Computed values

Calculations on HfCl4 adsorbed on a full inhibitor layer of diethyl sulfide (bound by Et2S → C2H5S* + C2H5*; 2.5 per nm²), less one molecule per cell, on clean Ru(0001) surface (surface cell area 1.57 nm²) with transition-state theory on rev-vdW-DF2//r²SCAN+rVV10 (remark: not checked against measurements; with estimated vibrations) yield a Arrhenius activation energy of molecular desorption (250 °C) of 2.38 eV, a log10 of the rate constant of molecular desorption in s⁻¹ (150 °C) of -10.8, a log10 of the rate constant of molecular desorption in s⁻¹ (250 °C) of -5.3 and a log10 of the rate constant of molecular desorption in s⁻¹ (350 °C) of -1.7.

With transition-state theory on optB88-vdW//r²SCAN+rVV10, we obtain for HfCl4 adsorbed on a full inhibitor layer of diethyl sulfide (bound by Et2S → C4H9S* + ½ H2; 2.7 per nm²), less one molecule per cell, on clean Cu(111) surface (surface cell area 1.48 nm²) (remark: not checked against measurements; with estimated vibrations) a Arrhenius activation energy of molecular desorption (250 °C) of 1.17 eV, a log10 of the rate constant of molecular desorption in s⁻¹ (150 °C) of 2.9, a log10 of the rate constant of molecular desorption in s⁻¹ (250 °C) of 5.6 and a log10 of the rate constant of molecular desorption in s⁻¹ (350 °C) of 7.4.

Calculations on H2O adsorbed on a full inhibitor layer of (dimethylamino)trimethylsilane (bound by SiMe3(NMe2) + H* → SiC3H9* + C2H7N; 2.7 per nm²) on native oxide of molybdenum, modeled as amorphous MoO₃ with 4.1 OH per nm² (surface cell area 1.46 nm²) with transition-state theory on r²SCAN+rVV10 (remark: this method missed its lab check on layers' densities and losses; one patch of a glass that a learned potential made) yield a Arrhenius activation energy of molecular desorption (250 °C) of 0.33 eV, a log10 of the prefactor of molecular desorption in s⁻¹ (250 °C) of 15.7, a log10 of the rate constant of molecular desorption in s⁻¹ (150 °C) of 11.8, a log10 of the rate constant of molecular desorption in s⁻¹ (250 °C) of 12.5 and a log10 of the rate constant of molecular desorption in s⁻¹ (350 °C) of 13.0.

Calculations on RuO4 adsorbed on a full inhibitor layer of benzenethiol (bound by PhSH + NH2* → C6H5S* + NH3; 3.4 per nm²) on NH₂/NH-terminated amorphous Si₃N₄ (4.3 NH₂/nm², 4.3 NH/nm²) (surface cell area 1.16 nm²) with transition-state theory on optB88-vdW//r²SCAN+rVV10 (remark: not checked against measurements; one patch of a glass that a learned potential made; the slab has a lower form; with estimated vibrations) yield a Arrhenius activation energy of molecular desorption (250 °C) of 0.31 eV, a log10 of the rate constant of molecular desorption in s⁻¹ (150 °C) of 11.6, a log10 of the rate constant of molecular desorption in s⁻¹ (250 °C) of 12.4 and a log10 of the rate constant of molecular desorption in s⁻¹ (350 °C) of 12.8.

With transition-state theory on optB88-vdW//r²SCAN+rVV10, we obtain for tetrakis(dimethylamido)hafnium adsorbed on a full inhibitor layer of butanethiol (bound by BuSH → C4H9* + S* + ½ H2; 2.7 per nm²), less one molecule per cell, on clean W(110) surface (surface cell area 1.48 nm²) (remark: not checked against measurements; the inhibitors move aside, over an unknown barrier; with estimated vibrations) a Arrhenius activation energy of molecular desorption (250 °C) of 1.41 eV, a log10 of the rate constant of molecular desorption in s⁻¹ (150 °C) of 6.8, a log10 of the rate constant of molecular desorption in s⁻¹ (250 °C) of 10.1 and a log10 of the rate constant of molecular desorption in s⁻¹ (350 °C) of 12.2.

Calculations on GeCl4 adsorbed on dried amorphous SiO2, with strained, exposed Si and 1.4 free OH per nm² (1.45 nm² cell) with transition-state theory on ωB97M-V//r²SCAN+rVV10 (remark: not checked against measurements; one patch of a glass that a learned potential made; the slab has a lower form) yield a Arrhenius activation energy of molecular desorption (250 °C) of 0.51 eV, a log10 of the rate constant of molecular desorption in s⁻¹ (150 °C) of 9.8, a log10 of the rate constant of molecular desorption in s⁻¹ (250 °C) of 11.0, a log10 of the rate constant of molecular desorption in s⁻¹ (350 °C) of 11.8 and a log10 of the rate constant of molecular desorption in s⁻¹ (450 °C) of 12.3.

Calculations on tricarbonyl(cycloheptatriene)molybdenum adsorbed on a full inhibitor layer of acetylacetone (enol) (bound by Hacac → C5H7O2* + ½ H2; 3.3 per nm²), less one molecule per cell, on clean Mo(110) surface (surface cell area 1.54 nm²) with transition-state theory on rev-vdW-DF2//r²SCAN+rVV10 (remark: not checked against measurements; with estimated vibrations) yield a Arrhenius activation energy of molecular desorption (250 °C) of 1.26 eV, a log10 of the rate constant of molecular desorption in s⁻¹ (150 °C) of 5.7, a log10 of the rate constant of molecular desorption in s⁻¹ (250 °C) of 8.6 and a log10 of the rate constant of molecular desorption in s⁻¹ (350 °C) of 10.6.

Calculations on bis(tert-butylimido)bis(dimethylamido)molybdenum adsorbed on a full inhibitor layer of acetic acid (bound by AcOH → C2H3O2* + ½ H2; 5.6 per nm²), less one molecule per cell, on clean TiN(100) surface (surface cell area 1.78 nm²) with transition-state theory on optB88-vdW//r²SCAN+rVV10 (remark: not checked against measurements; with estimated vibrations) yield a Arrhenius activation energy of molecular desorption (250 °C) of 1.28 eV, a log10 of the rate constant of molecular desorption in s⁻¹ (150 °C) of 4.4, a log10 of the rate constant of molecular desorption in s⁻¹ (250 °C) of 7.4 and a log10 of the rate constant of molecular desorption in s⁻¹ (350 °C) of 9.4.

Calculations on (cyclopentadienyl)tris(dimethylamido)hafnium adsorbed on a full inhibitor layer of butyltrihydroxysilane (bound by Si(nBu)(OH)3 + OH* → SiC4H11O3* + H2O; 4.2 per nm²), less one molecule per cell, on amorphous HfO₂ with 6.7 OH per 100 Å² of surface (surface cell area 1.19 nm²) with transition-state theory on optB88-vdW//r²SCAN+rVV10 (remark: not checked against measurements; one patch of a glass that a learned potential made; the reference layer relaxed to a lower form; with estimated vibrations) yield a Arrhenius activation energy of molecular desorption (250 °C) of 1.03 eV, a log10 of the rate constant of molecular desorption in s⁻¹ (150 °C) of 6.8, a log10 of the rate constant of molecular desorption in s⁻¹ (250 °C) of 9.2 and a log10 of the rate constant of molecular desorption in s⁻¹ (350 °C) of 10.8.

With transition-state theory on HSE06-D3(BJ)//r²SCAN+rVV10, we obtain for MoOCl4 adsorbed on a full inhibitor layer of butylphosphonic acid (bound by BuPO3H2 + OH* → PC4H10O3* + H2O; 5.4 per nm²), less one molecule per cell, on amorphous Al2O3 with 7.2 OH per nm² (1.11 nm² cell) (remark: not checked against measurements; one patch of a glass that a learned potential made; the reference layer relaxed to a lower form; the slab has a lower form; with estimated vibrations) a Arrhenius activation energy of molecular desorption (400 °C) of 0.89 eV, a log10 of the rate constant of molecular desorption in s⁻¹ (250 °C) of 8.0, a log10 of the rate constant of molecular desorption in s⁻¹ (400 °C) of 9.9 and a log10 of the rate constant of molecular desorption in s⁻¹ (550 °C) of 11.1.

With transition-state theory on optB88-vdW//r²SCAN+rVV10, we obtain for MoO2Cl2 adsorbed on a full inhibitor layer of acetic acid (bound by AcOH → C2H3O2* + ½ H2; 6.8 per nm²) on clean Co(0001) surface (surface cell area 1.47 nm²) (remark: not checked against measurements; the adsorbed precursor is ionized, so this holds only at about one per cell; with estimated vibrations) a Arrhenius activation energy of molecular desorption (400 °C) of 0.59 eV, a log10 of the rate constant of molecular desorption in s⁻¹ (250 °C) of 10.7, a log10 of the rate constant of molecular desorption in s⁻¹ (400 °C) of 12.0 and a log10 of the rate constant of molecular desorption in s⁻¹ (550 °C) of 12.8.